With DD-PBE0 on HSE06 geometries, we obtain for C in an interstitial position adjacent to a Pt substitutional (Cᵢ–Pt_Si) in Si (charge +1, spin 1/2, about Cs symmetry, nucleus: Si with 4 Si at 2.32 to 2.36 Å, 3.29 Å from the atom with the most spin, mean of 2 alike) a Voronoi spin population of the atom of 0.044 electrons.